First-principles data

DFT-r2SCAN predicts that Gd₄C₂H₂Se (space group #166) has a formation energy of -0.89 eV per atom. DFT-r2SCAN gives lithium copper nickel oxide (Li₂CuNiO₄) (space group #119) a formation energy of -1.38 eV per atom. r2SCAN+U predicts that NaNi₂SbO₆ (space group #146) has a formation energy of -1.34 eV per atom. DFT-r2SCAN predicts that DyAsO4 (space group I41/amd) has a formation energy of -2.63 eV per atom. r2SCAN+U gives Na₂CoSiO₄ (space group #82) a formation energy of -2.28 eV per atom. r2SCAN+rVV10 predicts that Rb2LiBiBr6 (space group Fm-3m) has a formation energy of -1.49 eV per atom. r2SCAN+rVV10 predicts that Lu2CuSe3Br (space group P3m1) has a formation energy of -1.61 eV per atom. r2SCAN+rVV10 predicts that Cs₈Fe₂O₃Se₄ (space group #164) has a formation energy of -1.45 eV per atom.